r2SCAN predicts that rhombohedral SnPbY2O6 (space group R-3) has an energy of formation of -2.62 eV per atom.
r2SCAN+D3(BJ)-ATM predicts that BaSrTi2N4 (space group I-4) has an energy of formation of -1.51 eV per atom.
LDA predicts that InBN2 (space group P-4m2) has an energy of formation of -0.32 eV per atom.
PBEsol gives trigonal GaAl2PBi2 (space group P3m1) an energy of formation of 0.03 eV per atom.
MACE-MPA-0 (machine-learned potential) predicts that monoclinic Mg3CaSe4 (space group Cm) has an energy of formation of -1.38 eV per atom.
r2SCAN gives rhombohedral In2LaKBr6 (space group R3) an energy of formation of -1.70 eV per atom.
PBEsol gives monoclinic Li5NaO6 (space group Cm) an energy of formation of -1.35 eV per atom.
r2SCAN+D3(BJ)+SOC gives Ti6Zn2AlIn3 (space group I4mm) an energy of formation of -0.28 eV per atom.